| crystal | case | method | remark | number of conduction electrons per impurity atom |
|---|---|---|---|---|
| Si (Fd-3m) with Sb on 3.12% of the Si sites (1.5×10²¹ cm⁻³) | periodic array of neutral dopants, at the undoped r2SCAN lattice, no spin-orbit coupling | r2SCAN | not checked against measurements | 1 |
| GaN (P63mc) with Te on 2.08% of the N sites (9.2×10²⁰ cm⁻³) | periodic array of neutral dopants, at the undoped r2SCAN lattice, no spin-orbit coupling | r2SCAN | not checked against measurements | 1 |
| Bi-doped 4H-SiC (P6₃mc, 3.0×10²¹ cm⁻³, 6.25% of Si sites substituted) | periodic supercell, dopant charge state q = 0, k site next to 4 C, undoped r2SCAN cell parameters, site point group 3m, SOC not included | HSE06 on r2SCAN geometries | not checked against measurements; another form is close in energy, and other methods may prefer it; one dopant per cell can't show mixed charge states | 1 |
| Si-doped GaAs (F-43m, 6.25% of Ga sites substituted, 1.4×10²¹ cm⁻³) | neutral dopants arranged periodically, fixed undoped r2SCAN cell, without spin-orbit interaction | r2SCAN | not checked against measurements | 1 |